First-principles data

tetragonal FeIr2Zn (P4/mmm) was studied in SOGGA (remark: not the ground state), where its elastic constant C12 equals 108.4 GPa, its elastic constant C13 equals 211.4 GPa, its elastic constant C33 equals 340.4 GPa, its elastic constant C44 equals 134.4 GPa, its largest spin moment on one atom equals 1.581 μB and its Poisson's ratio (Hill average) equals 0.302.